DFT results

| Crystal | Space group | Case | Functional | Result |
|---|---|---|---|---|
| TiMo2O7F2 | C2/c, no. 15 | - | HSE06+D3 | mean atomic volume 12.8 A^3/atom |
| Pd2Cu3Hg2 | I4mm, no. 107 | (001) slab | RPBE | DFT (RPBE) adsorption energy for O* 1.11 eV; *OOH adsorption energy ΔE from RPBE 3.80 eV; ΔE_O* − ΔE_OOH* from RPBE -2.69 eV |
| ordered Mg0.5Zn0.5Te0.5Se0.5 | P3m1, no. 156 | - | HSE | theoretical energy band gap 2.23 eV |
| Ta3NbGeC3S | C2/m, no. 12 | - | r²SCAN | E_f -0.60 eV atom⁻¹ |